Simulation summary

Crystal	Space group	System	Method	Remark	Result
Hf$_{4}$Zr$_{3}$C$_{2}$N$_{5}$	P1	neutral point defect Hf$_\text{Zr}$ (site 2 of 3), 42-atom host supercell	PBEsol	-	density of electronic states g(E) within roughly 0.4 eV on either side of the Fermi level 0.271 states/eV per atom
Zn3CuS4	P-43m	-	PBEsol	doubtful: the average over energy may be far from the value at the Fermi level itself, and can even change the other way	density of electronic states g(E) within roughly 0.4 eV on either side of the Fermi level 0.509 states/eV per atom
IrNiGe$_{2}$Si$_{2}$	R$\bar{3}$m	neutral point defect V$_\text{Ni}$, 24-atom host supercell	PBEsol	-	density of electronic states g(E) within roughly 0.4 eV on either side of the Fermi level 0.315 states/eV per atom
FePtNi2	I-4m2	Mo substituting for Fe, 12.5% Mo	PBEsol	-	density of electronic states g(E) within roughly 0.4 eV on either side of the Fermi level 1.073 states/eV per atom; near-E$_{F}$ spin polarization -28.60 %; total spin moment per cell 29.81 Bohr magnetons; maximum site-projected spin moment 2.962 Bohr magnetons